Computed values

the first intermediate in the aqueous cleavage of the Si-O bond of Si(OH)F2-OSiH3 (a cluster model of SiO2) by NH2OH (by its O) (3 further explicit waters, etchant at 1 mol/L, associative path; at this point: adduct) was studied in ωB97M-V/SMD//B3LYP-D4, where its WBI of the Si–O bond to the leaving group equals 0.68, its IAO charge on the central Si atom equals 1.97 e and its leaving-oxygen IAO charge equals -1.03 e.
the intermediate in the aqueous cleavage of the Si-O bond of SiH2(OSiH3)-OSiH3 (a cluster model of hydrogen silsesquioxane) by HF (3 further explicit waters, etchant at 1 mol/L, associative path; at this point: adduct) was studied in ωB97M-V/SMD//B3LYP-D4, where its WBI of the Si–O bond to the leaving group equals 0.45, its IAO charge on the central Si atom equals 1.38 e, its leaving-oxygen IAO charge equals -0.97 e and its WBI(Si–F, new bond) equals 0.46.
the second transition state in the aqueous cleavage of the Si-O bond of Si(OSiH3)F2-OSiH3 (a cluster model of SiO2) by acid hydrolysis with H3O⁺ (3 further explicit waters, etchant at 1 mol/L, associative path; at this point: H transfer) was studied in ωB97M-V/SMD//B3LYP-D4, where its WBI of the Si–O bond to the leaving group equals 0.49, its IAO charge on the central Si atom equals 2.00 e and its leaving-oxygen IAO charge equals -0.91 e.
the third transition state in the aqueous cleavage of the Si-O bond of Si(OH)3-OGa(OH)2(H2O) (a cluster model of a silicate of Ga) by acid hydrolysis with H3O⁺ (3 further explicit waters, etchant at 1 mol/L, associative path; at this point: Si-O breaks) was studied in ωB97M-V/SMD//B3LYP-D4, where its WBI of the Si–O bond to the leaving group equals 0.22, its IAO charge on the central Si atom equals 1.92 e and its leaving-oxygen IAO charge equals -0.84 e.
Within ωB97M-V/SMD//B3LYP-D4, the first intermediate in the aqueous cleavage of the Si-O bond of Si(OH)F2-OSiH3 (a cluster model of SiO2) by HF with H3PO4 (3 further explicit waters, etchant at 1 mol/L, its parts already together, associative path; at this point: adduct) is found to have a WBI of the Si–O bond to the leaving group of 0.64, an IAO charge on the central Si atom of 2.01 e and a leaving-oxygen IAO charge of -0.99 e.
Within ωB97M-V/SMD//B3LYP-D4, the third intermediate in the aqueous cleavage of the Si-O bond of SiF3-OB(OH)3⁻ (a cluster model of borosilicate glass) by water (3 further explicit waters, in pure water, associative path; at this point: adduct) is found to have a WBI of the Si–O bond to the leaving group of 0.45, an IAO charge on the central Si atom of 2.02 e and a leaving-oxygen IAO charge of -0.75 e.
the first transition state in the aqueous cleavage of the Si-O bond of Si(OSiH3)3-OH (a cluster model of SiO2) by two HF (3 further explicit waters, etchant at 1 mol/L, its parts already together, associative path; at this point: Si-F forms) was studied in ωB97M-V/SMD//B3LYP-D4, where its WBI of the Si–O bond to the leaving group equals 0.70, its IAO charge on the central Si atom equals 1.90 e, its leaving-oxygen IAO charge equals -0.85 e and its Wiberg index for the partially formed Si-F bond equals 0.23.
Within ωB97M-V/SMD//B3LYP-D4, the intermediate in the aqueous cleavage of the Si-O bond of Si(OH)3-OH by H2PO4⁻ (3 further explicit waters, etchant at 1 mol/L, associative path; at this point: adduct) is found to have a WBI of the Si–O bond to the leaving group of 0.34, an IAO charge on the central Si atom of 1.88 e and a leaving-oxygen IAO charge of -0.70 e.
the second intermediate in the aqueous cleavage of the Si-O bond of SiF2-O in the ring SiF2O(SiH2O)3 (a cluster model of SiO2) by acid hydrolysis with H3O⁺ (3 further explicit waters, etchant at 1 mol/L, associative path; at this point: adduct) was studied in ωB97M-V/SMD//B3LYP-D4, where its WBI of the Si–O bond to the leaving group equals 0.69, its IAO charge on the central Si atom equals 1.96 e and its leaving-oxygen IAO charge equals -1.01 e.
the first intermediate in the aqueous cleavage of the Si-O bond of SiH2(SiH3)-OH (a cluster model of silicon) by HF (3 further explicit waters, etchant at 1 mol/L, associative path; at this point: adduct) was studied in ωB97M-V/SMD//B3LYP-D4, where its WBI of the Si–O bond to the leaving group equals 0.44, its IAO charge on the central Si atom equals 0.93 e, its leaving-oxygen IAO charge equals -0.85 e and its WBI(Si–F, new bond) equals 0.42.
the TS3 structure on the Si–O cleavage pathway of SiF3-OSiH3 (a molecular model of SiO2) reacting with H3PO4 in water (3 further explicit waters, etchant at 1 mol/L, associative path; at this point: H transfer) was studied in ωB97M-V/SMD//B3LYP-D4, where its WBI of the Si–O bond to the leaving group equals 0.47, its IAO charge on the central Si atom equals 1.96 e and its leaving-oxygen IAO charge equals -0.90 e.
Within ωB97M-V/SMD//B3LYP-D4, the third intermediate in the aqueous cleavage of the Si-O bond of Si(OSiH3)(OH)2-OH (a cluster model of SiO2) by HF (3 further explicit waters, etchant at 1 mol/L, associative path; at this point: adduct) is found to have a WBI of the Si–O bond to the leaving group of 0.41, an IAO charge on the central Si atom of 1.92 e, a leaving-oxygen IAO charge of -0.72 e and a WBI(Si–F, new bond) of 0.50.
Within ωB97M-V/SMD//B3LYP-D4, the second transition state in the aqueous cleavage of the Si-O bond of Si(C2H5)(OH)2-OSiH3 (a cluster model of a low-k film or a silane's monolayer) by HF2⁻ (3 further explicit waters, etchant at 1 mol/L, associative path; at this point: Si-O breaks and H transfer) is found to have a WBI of the Si–O bond to the leaving group of 0.22, an IAO charge on the central Si atom of 1.83 e and a leaving-oxygen IAO charge of -0.91 e.
Within ωB97M-V/SMD//B3LYP-D4, the second transition state in the aqueous cleavage of the Si-O bond of Si(OH)F2-OH by HF2⁻ (3 further explicit waters, etchant at 1 mol/L, associative path; at this point: Si-O forms and H transfer) is found to have a WBI of the Si–O bond to the leaving group of 0.56, an IAO charge on the central Si atom of 2.00 e, a leaving-oxygen IAO charge of -0.82 e and a Wiberg index for the partially formed Si-O bond of 0.07.
the second transition state in the aqueous cleavage of the Si-O bond of Si(OH)-O at a corner of the cage Si4O6, whose other corners bear H (a cluster model of SiO2) by F⁻ (3 further explicit waters, etchant at 1 mol/L, associative path; at this point: Si-O breaks) was studied in ωB97M-V/SMD//B3LYP-D4, where its WBI of the Si–O bond to the leaving group equals 0.26, its IAO charge on the central Si atom equals 1.93 e and its leaving-oxygen IAO charge equals -1.02 e.
the third transition state in the aqueous cleavage of the Si-O bond of SiF3-OSi(OH)3 (a cluster model of SiO2) by NH2OH (by its O) (3 further explicit waters, etchant at 1 mol/L, associative path; at this point: Si-O breaks and 2 H transfers) was studied in ωB97M-V/SMD//B3LYP-D4, where its WBI of the Si–O bond to the leaving group equals 0.39, its IAO charge on the central Si atom equals 1.93 e and its leaving-oxygen IAO charge equals -0.90 e.
the third transition state in the aqueous cleavage of the Si-O bond of Si(OH)3-OH by HF with acetic acid (3 further explicit waters, etchant at 1 mol/L, its parts already together, associative path; at this point: Si-O breaks) was studied in ωB97M-V/SMD//B3LYP-D4, where its WBI of the Si–O bond to the leaving group equals 0.24, its IAO charge on the central Si atom equals 1.95 e and its leaving-oxygen IAO charge equals -0.76 e.
Within ωB97M-V/SMD//B3LYP-D4, the intermediate in the aqueous cleavage of the Si-O bond of Si(OSiH3)2(CH3)-OSiH3 (a cluster model of a low-k organosilicate) by HO2⁻ (keeping its O-O bond) (3 further explicit waters, etchant at 1 mol/L, associative path; at this point: adduct) is found to have a WBI of the Si–O bond to the leaving group of 0.65, an IAO charge on the central Si atom of 1.74 e and a leaving-oxygen IAO charge of -1.00 e.
the third transition state in the aqueous cleavage of the Si-O bond of Si(OH)2F-OSi(OH)3 (a cluster model of SiO2) by HF with acetic acid (3 further explicit waters, etchant at 1 mol/L, its parts already together, associative path; at this point: Si-O breaks) was studied in ωB97M-V/SMD//B3LYP-D4, where its WBI of the Si–O bond to the leaving group equals 0.23, its IAO charge on the central Si atom equals 2.00 e and its leaving-oxygen IAO charge equals -0.86 e.
the first transition state in the aqueous cleavage of the Si-O bond of Si(OH)2F-OSi(OH)3 (a cluster model of SiO2) by H2SO4 (3 further explicit waters, etchant at 1 mol/L, its parts already together, associative path; at this point: Si-O forms and H transfer) was studied in ωB97M-V/SMD//B3LYP-D4, where its WBI of the Si–O bond to the leaving group equals 0.67, its IAO charge on the central Si atom equals 1.94 e, its leaving-oxygen IAO charge equals -1.02 e and its Wiberg index for the partially formed Si-O bond equals 0.34.
the fourth transition state in the aqueous cleavage of the Si-O bond of Si(OH)F2-OSiH3 (a cluster model of SiO2) by F⁻ (3 further explicit waters, etchant at 1 mol/L, associative path; at this point: Si-O breaks) was studied in ωB97M-V/SMD//B3LYP-D4, where its WBI of the Si–O bond to the leaving group equals 0.17, its IAO charge on the central Si atom equals 1.96 e and its leaving-oxygen IAO charge equals -0.87 e.
the second intermediate in the aqueous cleavage of the Si-O bond of Si(CH3)(OH)2-OSiH3 (a cluster model of a low-k organosilicate) by HF with H3PO4 (3 further explicit waters, etchant at 1 mol/L, its parts already together, associative path; at this point: adduct) was studied in ωB97M-V/SMD//B3LYP-D4, where its WBI of the Si–O bond to the leaving group equals 0.31, its IAO charge on the central Si atom equals 1.84 e, its leaving-oxygen IAO charge equals -0.84 e and its WBI(Si–F, new bond) equals 0.53.
the second transition state in the aqueous cleavage of the Si-O bond of Si(NHSiH3)2(OH)-OSiH3 (a cluster model of silicon oxynitride) by acid hydrolysis with H3O⁺ (3 further explicit waters, etchant at 1 mol/L, associative path; at this point: 3 H transfers) was studied in ωB97M-V/SMD//B3LYP-D4, where its WBI of the Si–O bond to the leaving group equals 0.67, its IAO charge on the central Si atom equals 1.80 e and its leaving-oxygen IAO charge equals -1.01 e.
the first transition state in the aqueous cleavage of the Si-O bond of SiF2-O in the ring SiF2O(SiH2O)2 (a cluster model of strained SiO2) by HF with H3O⁺ (3 further explicit waters, etchant at 1 mol/L, its parts already together, associative path; at this point: Si-F forms and H transfer) was studied in ωB97M-V/SMD//B3LYP-D4, where its WBI of the Si–O bond to the leaving group equals 0.70, its IAO charge on the central Si atom equals 2.02 e, its leaving-oxygen IAO charge equals -1.00 e and its Wiberg index for the partially formed Si-F bond equals 0.19.